First-principles data

Crystal, Functional, Shear modulus G [GPa], Modulus of elasticity [GPa]
half-Heusler MgAuSn, r2SCAN meta-GGA, 30, 80